When a selenium dopant on a sulfur site (site 3 of 3) in Zn6S5Te (space group R3) (1 of 20 replaced) is calculated with HSE12s, the calculated largest spacing between adjacent energy levels near the Fermi level is 2.901 eV and the calculated gap between the highest occupied and lowest unoccupied levels is 2.901 eV.
We ran DFT (LDA) on Ca substituting for Sr in double perovskite Sr2AlTaO6 (space group Fm-3m) (1 in 8) and found that its calculated largest spacing between adjacent energy levels near the Fermi level is 3.540 eV and its calculated gap between the highest occupied and lowest unoccupied levels is 3.540 eV.